Simulation summary

Ti3Co2Ni in C2/c, -0.75% uniaxial strain along [001] by DFT-r2SCAN → mean atomic volume 13 A^3/atom
Cu4InGaAl2S8 in Amm2, +1% uniaxial strain along [100] by SevenNet-l3i5 (machine-learned potential) → mean atomic volume 20 A^3/atom
Zn<sub>3</sub>SeTe<sub>2</sub> in C222, under biaxial strain of +1.5% in the (001) plane by Stillinger-Weber (force field) (remark: doubtful: it relaxed to a cell whose proportions differ from the given one's by over 8%) → total energy per atom referenced to zero strain 2.440 meV/atom, ⟨σ<sub>∥</sub>⟩ (tension positive) 1.004 GPa
VRu<sub>7</sub> in P-6m2 by DFT-PBEsol (remark: without LO-TO splitting) → highest phonon wavenumber at q = 0 (without LO–TO splitting) 244 cm^-1
ZrCrNb<sub>2</sub>C<sub>4</sub> in C2/m by DFT-r2SCAN → density of states N(E) averaged over approximately E<sub>F</sub> ± 0.2 eV 0.244 states/eV per atom, spin polarization around the Fermi energy -22.11 %, maximum site-projected spin moment 2.450 Bohr magnetons
TaNb<sub>2</sub>SiC<sub>4</sub> in P3m1, P3m1 ordering, 10% unlike pairs by BEEF-vdW (remark: doubtful: it includes the strain energy of another functional's geometry) → energy difference ΔE with respect to the P3m1 arrangement having 40% dissimilar-atom pairs 1.170 meV/atom
A-Gd<sub>2</sub>O<sub>3</sub> by DFT-r2SCAN (remark: doubtful: it includes the strain energy of another functional's geometry) → ΔE relative to C2/m 10.38 meV/atom
CuSnCl<sub>3</sub> in Pm by DFT-r2SCAN → E<sub>f</sub> -0.9 eV atom⁻¹
C22H12N2O2S in P-1 by HSE06+D3(BJ) (remark: doubtful) → effective mass of electrons 4.89 m₀
PdHF6 in C2/m by DFT-r2SCAN (remark: doubtful: the average over energy may be far from the value at the Fermi level itself, and can even change the other way) → density of states N(E) averaged over approximately E<sub>F</sub> ± 0.2 eV 0.673 states/eV per atom
Ca<sub>4</sub>H<sub>6</sub>BrCl in C2/m, under uniaxial strain of +3% in the [010] direction, other dimensions fixed by AM05 → computed band-gap energy 1.4 eV
Ni<sub>6</sub>InGaN in P4<sub>2</sub>/mmc by PET-OMat-S (machine-learned potential) → transverse acoustic velocity v<sub>T</sub> in polycrystalline form 2.424 km/s, Debye temperature from elastic constants 359.4 K